Task: estimate the r²SCAN result for the (001) surface of VMo2 (space group I4/mmm) (18.4 Å film).
Answer: work function Φ 3.93 eV

Task: estimate the r²SCAN result for trigonal Pd$_7$Rh$_2$(10-10) (space group No. 162) (12.3 Å film).
Answer: N(E) within ~0.2 eV of E$_F$ 1.933 states/eV per atom

Q: What does WC give for orthorhombic AsHfMoSi$_7$W$_2$ (space group No. 65) (far pair)?
A: The N(E) within ~0.4 eV of E$_F$ is 0.282 states/eV per atom.

Q: What does MS0 give for a neutral Ag-on-Sc antisite in Cs2ScAgF6 (space group Fm-3m) (40-atom cell, from the pure elements) (remark: doubtful: it includes the strain energy of another functional's geometry)?
A: The ΔE$_f$ is 10.86 eV.

Q: What does GGA-PBEsol give for Mo$_{Ge}$ (next to 3 Co and 6 Ti) in trigonal CoGeTi (space group No. 157) (1 in 9)?
A: The N(E) within ~0.4 eV of E$_F$ is 0.820 states/eV per atom, the total spin moment m$_s$ of the cell is 0.000 μ_B and the maximum local spin moment is 0.000 μ_B.

Q: What does HSEsol give for monoclinic AlAsCa$_2$Ge(010) (space group No. 11) (12.7 Å film)?
A: The calculated band gap is 0.96 eV.

Q: What does r²SCAN+rVV10 give for a neutral V-on-Ni antisite (next to 8 Ni, 2 Si and 2 V) in VNi6Si (space group P4/mmm) (32-atom cell, from the pure elements) (remark: doubtful: it includes the strain energy of another functional's geometry)?
A: The ΔE$_f$ is 0.37 eV.

Q: What does r²SCAN give for neutral Au$_{Zr}$ in A15 AuZr$_3$ (space group No. 223) (32-atom cell, Zr-rich)?
A: The ΔE$_f$ is 1.47 eV.

Task: estimate the GGA-PBEsol result for O$_{P}$ in tetragonal BaP$_4$Pd$_2$ (space group No. 139) (1 in 16).
Answer: substitution energy -0.42 eV

Q: What does r²SCAN+rVV10 give for Cd$_{Ag}$ in tetragonal AgAsCuO$_4$ (space group No. 82) (1 in 4)?
A: The total spin moment m$_s$ of the cell is 3 μ_B and the maximum local spin moment is 0.538 μ_B.

Q: What does r²SCAN+rVV10 give for neutral O$_{i}$ in orthorhombic Au$_3$Ba$_2$Si (space group No. 25) (24-atom cell)?
A: The N(E) within ~0.4 eV of E$_F$ is 0.380 states/eV per atom.

Q: What does mBEEF give for a slab model of the (100) surface of Ag$_2$GaY$_8$ (about 8 Å thick (on the ordered crystal's own axes), with Cd for the outermost Ag)?
A: The work function Φ is 3.46 eV.

Q: What does GGA-PBEsol give for monoclinic PPd$_3$Pt(100) (space group No. 12) (10.9 Å film)?
A: The specific surface energy is 1.62 J/m2.

Task: estimate the rev-vdW-DF2 result for rhombohedral Cr$_3$Pd$_2$V$_3$ (space group No. 155) (remark: doubtful: the cells may be in different spin or electronic states, so their differences needn't come from the stated change).
Answer: N(E) within ~0.4 eV of E$_F$ 1.414 states/eV per atom

Task: estimate the WC result for Ba$_{Rb}$ in tetragonal Br$_2$CsF$_2$Rb (space group No. 107) (1 in 5) (remark: doubtful: it includes the strain energy of another functional's geometry).
Answer: substitution energy -2.55 eV

Q: What does r²SCAN give for tetragonal Ge$_2$NbNi(100) (space group No. 129) (11.0 Å film) (remark: doubtful)?
A: The specific surface energy is 1.96 J/m2.

Q: What does r²SCAN give for orthorhombic AgCeSi$_2$ (space group No. 63)?
A: The magnetization M is 0.16 μB/atom.

Task: estimate the GGA-PBEsol result for tetragonal Mo$_2$RuV$_3$ (space group No. 123).
Answer: bulk modulus B$_0$ 255 GPa

Task: estimate the MS-PBEl result for rhombohedral Au$_2$CuSr(11-20) (space group No. 166) (11.1 Å film) (remark: doubtful: it includes the strain energy of another functional's geometry).
Answer: specific surface energy 0.79 J/m2

Q: What does r²SCAN give for In2CuGa (space group P4/mmm) (remark: doubtful: the cell and its end members may not have kept one structure)?
A: The E$_{mix}$ (ref. In$_3$Ga and Cu$_3$Ga, both Pm-3m) is 179.0 meV per atom.

Q: What does GGA-PBEsol give for a slab model of the (001) surface of InSe (about 9 Å thick, with Pb for the outermost In)?
A: The mean NN distance is 2.840 Å, the out-of-plane distance between the outermost atoms is 6.047 Å and the nearest-neighbor distance between a substituted site and the rest of the film is 2.916 Å.

Task: estimate the rVV10 result for Bi$_{S}$ (site 3 of 4) in monoclinic Hf$_3$PtS$_8$ (space group No. 12) (1 in 24) (remark: doubtful).
Answer: substitution energy 2.50 eV

Q: What does vdW-DF3-opt2 give for a neutral Ti vacancy in TiAl6 (space group C2/m) (56-atom cell, Ti-rich) (remark: doubtful: it includes the strain energy of another functional's geometry)?
A: The ΔE$_f$ is 1.67 eV.

Q: What does r²SCAN give for the (100) surface of BeHg3Te4 (space group I-42m) (9.4 Å film)?
A: The calculated band gap is 0.83 eV.